Formula	Symmetry	Method	Calculated band-gap energy [eV]
KTl$_{2}$NbTe$_{4}$	No. 121	HSE06	1.80
K$_{2}$NiAs$_{2}$	No. 141	GGA-PBE	0.11